Calculated properties

AsGaInN(11-20) surface [R3m], d_slab = 3.7 Å | PBE+D3 (remark: doubtful: it includes the strain energy of another functional's geometry) | surface energy per unit area 0.15 J/m^2
AlBGa2N4 [Pm], neutral vacant B site (VB), 32-atom cell, chemical potentials of the pure elements | LDA (remark: doubtful: it includes the strain energy of another functional's geometry) | formation energy 6.97 eV
Ti4CoAlN2 [P-6m2] | PBEsol | V/N 12.1 A^3/atom
MoCrAl [I4mm] | PBE+rVV10L | computed E_gap 0.00 eV